Simulation summary

formula	symmetry	case	expt.	method	remark	result
La<sub>2</sub>PbZrO<sub>6</sub>	R-3	-	-	GGA-PBE	-	density 6.640 g/cm³; mean distance to the nearest neighbour 2.217 Å; lattice constant a 6.224 Å; lattice constant c 15.03 Å; mean distance from the Zr site to its 6 nearest neighbours 2.125 Å
ordered Sn<sub>0.25</sub>Si<sub>0.75</sub>	P3m1	-	-	GFN1-xTB (tight binding)	-	volume 24.1 Å³/atom
MgYAuPb	F-43m	-	-	PW91	-	calculated band gap 0.00 eV
PtPd<sub>4</sub>CoSi<sub>3</sub>	Pm	+4.5% shear strain between [001] and [010]	-	WC	-	magnetic moment 0.09 μB/atom
ordered GaP<sub>0.25</sub>As<sub>0.5</sub>Sb<sub>0.25</sub>	R3m	+1% biaxial strain in the (0001) plane	-	GFN1-xTB (tight binding)	-	volume 25.2 Å³/atom
yttrium niobate (YNbO<sub>4</sub>)	P-4m2	at 16 GPa	-	GGA-PBEsol	doubtful	electron effective mass 0.58 m_e
Mn<sub>2</sub>GeMoO<sub>7</sub>	Cm	-	-	GGA-PBEsol	-	lattice constant a 6.526 Å; lattice constant b 8.727 Å; lattice constant c 5.077 Å; density 4.593 g/cm³; mean distance to the nearest neighbour 1.824 Å; β of the conventional cell 102.5 °
orthorhombic lanthanum lutetium oxide	-	-	-	GGA-PBEsol	-	longest distance from Lu to its first shell of neighbours 2.220 Å
rock-salt indium nitride	-	-	bulk modulus = 163 GPa (rock-salt, high-pressure phase, zero-pressure value, energy-dispersive XRD)	revTPSS	-	bulk modulus 178 GPa
zirconium disulfide (ZrS<sub>2</sub>)	P2<sub>1</sub>/c	-	ZrS2 (α, P-3m1): formation enthalpy = -577.39 kJ/mol, or -1.9948 eV/atom (298 K)	GGA-PBEsol	-	formation energy -1.58 eV/atom
ordered AlP<sub>0.5</sub>As<sub>0.5</sub>	R3m	+1.5% biaxial strain in the (0001) plane	-	PBE+D3(BJ)	-	energy relative to the unstrained cell 5.129 meV/atom; mean in-plane stress, positive in tension 2.531 GPa
WSeTe	-	nanosheet, +1.2% biaxial strain in its plane	-	MACE-MPA-0 (machine-learned potential)	without LO-TO splitting	highest zone-center phonon 258 cm-1